First-principles data

At the DFT (PBEsol) level, wurtzite GaN with a Sc cation site fraction of 50% and every dopant column along c fully occupied (Ga₂₄Sc₂₄N₄₈ periodic cell, no epitaxial constraint, relaxed lattice) shows a lattice constant a of 3.375 Å and a lattice constant c of 5.121 Å.
At the DFT (PBEsol) level, Zr₅AgPb₃ (P6₃/mcm, no. 193) (crystal structure from r2SCAN) shows a product ρλ of resistivity and mean free path (constant mean free path, along a) of 38.4 ×10⁻¹⁶ Ω m², a product ρλ of resistivity and mean free path (constant mean free path, along c) of 10.3 ×10⁻¹⁶ Ω m² and a product ρλ of resistivity and mean free path (constant mean free path, from the conductivity's mean over directions) of 20.2 ×10⁻¹⁶ Ω m².
According to ωB97M-V//PBE0-D3(BJ), the gas-phase reaction GeMe3(OiPr) → GeHMe3 + Me2CO (remark: not checked against measurements) has an activation enthalpy at 298 K (one step) of 247.8 kJ/mol, a Gibbs energy of activation at 298 K and 1 bar (one step) of 252 kJ/mol, a Gibbs energy of activation at 500 K and 1 bar (one step) of 254 kJ/mol and a Gibbs energy of activation at 700 K and 1 bar (one step) of 256 kJ/mol.
At the CCSD(T)//ωB97X-D3(BJ) level, dissociative electron attachment to gas-phase SnBrI₃ yielding SnBrI₂⁻ + I (remark: not checked against measurements) shows a thermochemical threshold energy at 0 K of -1.68 eV.
According to r2SCAN+rVV10, t-phase HfO₂ (space group P42/nmc) with 6.25 cation% Ti (ε_xx = ε_yy = 0% referred to the polar phase's (111) plane, this phase's own lowest-energy orientation, one SQS realization, Hf₃₀Ti₂O₆₄) has a volume per cation site of 33.13 Å³ and a mean in-plane stress (positive if tensile) of 0.4 GPa.
According to r2SCAN meta-GGA, a Ga atom (bonded to 4 O at 1.81 to 1.86 Å) in amorphous InGaO_x (In/Ga = 1/5) (quenched, defect-free, sample ID 1) (remark: such values missed their lab check; a learned potential made the glass) has a quadrupole coupling C_Q of ⁷¹Ga of -19.3 MHz and a field-gradient asymmetry η of 0.17.
According to r2SCAN-D4//ωB97X-D3(BJ), the ionizing collision of an electron with a free TaHF₄ molecule producing TaF₄ + H⁺ + 2e (remark: not checked against measurements) has a thermochemical threshold energy at 0 K of 16.50 eV.
At the vdW-DF2 level, atomic O adsorbed on Co(0001), with a full layer of H in fcc hollows (coverage 1.19 per nm², reacted: OH (with H from the surface, on Co)) (remark: not checked against measurements; other products may be lower) shows a reactive adsorption energy from the gas (negative if exothermic) of -4.69 eV.